When the (312) surface of CuAl2-type Ta2Ni (I4/mcm) (no spin) is calculated with DFT-r2SCAN, the surface energy is 2.93 J m⁻².
We ran DFT-HSE06 on Sr2Mg2P3 (#12) and found that its calculated minimum direct band gap is 1.21 eV.
We ran DFT-r2SCAN on YNi5 (P6/mmm) and found that its site magnetic moment (max.) is 0.51 μ_B, its saturation magnetic polarisation Js is 0.28 T, its modulus of the electron spin polarization P(EF) is 52 % and its energy change from FM to the most stable non-FM ordering is 25 meV per magnetic atom.
We ran r²SCAN+rVV10 on a NaAgCdS2(111) slab (#10) and found that its surface energy is 0.44 J m⁻².
We ran an optimally tuned hybrid with spin-orbit coupling on BaPtF6 (#148) and found that its calculated band gap is 7.17 eV.
We ran QSGW on Ca3Zr2O7 (#63) and found that its Eg^dir (QSGW) is 7.10 eV.
We ran r²SCAN+rVV10 on AgIn3Sb2Te2 (#5) and found that its volume per atom is 34.2 Å^3/atom.
We ran DFT-HSE06 on CuSb2F12 (P-1) and found that its calculated minimum direct band gap is 4.55 eV and its calculated band gap in the presence of spin-orbit coupling is 4.54 eV.
When Magnéli phase V5O9 (P-1) is calculated with r²SCAN+U, the site magnetic moment (max.) is 1.42 μ_B, the saturation magnetic polarisation Js is 0.58 T, the modulus of the electron spin polarization P(EF) is 100 % and the energy change from FM to the most stable non-FM ordering is 10 meV per magnetic atom.
We ran r²SCAN+U on FePO4-II and found that its calculated minimum direct band gap is 2.32 eV.
We ran the RPA on the bulk modulus (on r²SCAN's orbitals) on La2InGa2 (Cmmm) and found that its B_RPA is 59.3 GPa.
When CoF3 (#15) is calculated with r²SCAN+U, the calculated minimum direct band gap is 2.51 eV.